Calculated properties

Formula & System & Method & Remark & Workfunction [eV] \\
\hline
NbS2 & sheet & HSE06 & doubtful: this k-mesh is coarse for a metal & 5.36 \\
FeCoTe2 & freestanding sheet, +1.5% equibiaxial in-plane strain & PBEsol & doubtful & 4.00 \\
carbon (C) & freestanding sheet & rSCAN & doubtful & 4.32 \\
tungsten disulphide (WS2) & freestanding sheet & MS2 & - & 5.84 \\
molybdenum ditelluride (MoTe2) & freestanding sheet & PBE & - & 4.59 \\
CoCl2 & sheet & PBEsol & - & 5.87 \\
ordered W0.5Mo0.5S2 & freestanding sheet, uniaxial ΔL/L0 = +0.5% along the in-plane direction orthogonal to a shortest lattice vector & PBE+SOC & - & 5.66 \\
TaInPCl & freestanding sheet, +3% equibiaxial in-plane strain & PBE & doubtful & 4.16 \\
SnMoSe4 & freestanding sheet, same cell size and shape as SnMoS4 & r2SCAN & - & 5.27 \\
MoTiSe4 & freestanding sheet, same cell size and shape as HfTiSe4 & revPBE & - & 5.13 \\
tantalum(IV) sulfide (TaS2) & freestanding sheet & HSE06 & doubtful: this k-mesh is coarse for a metal & 4.98 \\
CrSbS3 & sheet, -2.4% biaxial strain in its plane & WC & doubtful & 5.15 \\
HfVS4 & sheet & PBE & - & 5.76 \\
VNbTe4 & sheet & LDA & - & 5.22 \\
CrBi2S2Te2 & freestanding sheet, +1.5% equibiaxial in-plane strain & PBE & doubtful & 4.11 \\
HfNbSe4 & freestanding sheet, uniaxial ΔL/L0 = +0.5% along the in-plane direction orthogonal to a shortest lattice vector & PBEsol+SOC & - & 5.02 \\
ordered ReS0.5Se1.5 & freestanding sheet & r2SCAN & doubtful & 4.57 \\
niobium ditelluride (NbTe2) & freestanding sheet & PBE & - & 4.64 \\
arsenic (As) & freestanding sheet & PBEsol+D3(BJ) & - & 3.93 \\
MoReSe4 & freestanding sheet & PBE & - & 4.30 \\
ferrous sulfide (FeS) & freestanding sheet & PBEsol & doubtful: the cells may be in different spin or electronic states, so their differences needn't come from the stated change & 4.88 \\
TaSnS3Se & freestanding sheet, +1% equibiaxial in-plane strain & PBE & - & 5.39 \\
TaWS4 & freestanding sheet & PBEsol & - & 5.88 \\
ZrSnSe4 & freestanding sheet & r2SCAN & - & 6.14 \\